[DFT (r2SCAN)] UBa2Na2O2S4 [No. 2]: 5p orbital population per Ba atom (occupied states) = 6.0, barium 5p band centre (filled states only, valence band top at zero) = -11.69 eV, 6d orbital population per U atom (occupied states) = 2.3, uranium 6d band centre (filled states only, valence band top at zero) = -3.83 eV, 5f orbital population per U atom (occupied states) = 2.7, uranium 5f band centre (filled states only, valence band top at zero) = -2.03 eV
[DFT (r2SCAN)] Y2Ni4InGa3 [P-4m2]: 4d orbital population per Y atom (occupied states) = 2.0, mean energy of the filled yttrium 4d states measured from the Fermi level = -2.50 eV, 3d orbital population per Ni atom (occupied states) = 8.9, mean energy of the filled nickel 3d states measured from the Fermi level = -1.91 eV, 5s orbital population per In atom (occupied states) = 1.1, mean energy of the filled indium 5s states measured from the Fermi level = -6.22 eV
[r2SCAN+rVV10] C16H21AlClN [No. 2]: 2p orbital population per C atom (occupied states) = 3.0, carbon 2p band centre (filled states only, valence band top at zero) = -3.92 eV, 3p orbital population per Cl atom (occupied states) = 5.6, chlorine 3p band centre (filled states only, valence band top at zero) = -1.97 eV
[DFT (r2SCAN)] InTlCd2La4 [No. 166]: 6s orbital population per Tl atom (occupied states) = 1.4, mean energy of the filled thallium 6s states measured from the Fermi level = -6.64 eV, 6p orbital population per Tl atom (occupied states) = 2.3, mean energy of the filled thallium 6p states measured from the Fermi level = -1.28 eV, 5s orbital population per In atom (occupied states) = 1.2, mean energy of the filled indium 5s states measured from the Fermi level = -5.32 eV
[DFT (r2SCAN)] CoY2Si3 [No. 191]: 4d orbital population per Y atom (occupied states) = 2.1, mean energy of the filled yttrium 4d states measured from the Fermi level = -2.54 eV, 3d orbital population per Co atom (occupied states) = 8.0, mean energy of the filled cobalt 3d states measured from the Fermi level = -1.42 eV, 3p orbital population per Si atom (occupied states) = 3.0, mean energy of the filled silicon 3p states measured from the Fermi level = -3.37 eV
[r2SCAN+rVV10] C14H8N2 [No. 14]: 2p orbital population per C atom (occupied states) = 2.8, carbon 2p band centre (filled states only, valence band top at zero) = -4.73 eV, 1s orbital population per H atom (occupied states) = 0.7, hydrogen 1s band centre (filled states only, valence band top at zero) = -5.74 eV, 2p orbital population per N atom (occupied states) = 3.5, nitrogen 2p band centre (filled states only, valence band top at zero) = -3.16 eV
[DFT (r2SCAN)] Hf2MnAu [P4/mmm]: 5d orbital population per Hf atom (occupied states) = 3.1, mean energy of the filled hafnium 5d states measured from the Fermi level = -2.31 eV, 3d orbital population per Mn atom (occupied states) = 5.7, mean energy of the filled manganese 3d states measured from the Fermi level = -2.46 eV, 5d orbital population per Au atom (occupied states) = 9.5, mean energy of the filled gold 5d states measured from the Fermi level = -5.45 eV
[DFT (r2SCAN)] GaZn3V12 [No. 47]: 3d orbital population per V atom (occupied states) = 4.0, mean energy of the filled vanadium 3d states measured from the Fermi level = -1.52 eV, 3d orbital population per Zn atom (occupied states) = 9.9, mean energy of the filled zinc 3d states measured from the Fermi level = -7.31 eV, 4s orbital population per Ga atom (occupied states) = 1.2, mean energy of the filled gallium 4s states measured from the Fermi level = -7.37 eV